DFT (r2SCAN) gives Hf4TaC5 (I4/m) a volume of 12.2 Å³/atom. DFT (PBEsol) gives InAl2N2P (P3m1) a volume of 15.2 Å³/atom.